Simulation summary

CNC(CH2)NC* → CH2CNC* + CN* on Ru(0001) precovered with 9.8 O atoms/nm², supercell area of 1.02 nm² | r2SCAN+rVV10//rev-vdW-DF2 (remark: the same calculation in rev-vdW-DF2 missed its lab check on clean surfaces' barriers) | activation barrier from the adsorbed reactant 1.28 eV | reverse activation barrier from the separately adsorbed products 0.50 eV | energy of the transition state less that on the clean surface, both relative to the gas 2.02 eV
reaction Me-amd* → CH3NC(CH3)NCH2* + H* on Ni-terminated δ-Ni2Si(100) (axes b < a < c), Me-amd: N,N'-dimethylacetamidinate | r2SCAN+rVV10//rev-vdW-DF2 (remark: the same calculation in rev-vdW-DF2 missed its lab check) | activation barrier from the adsorbed reactant 0.83 eV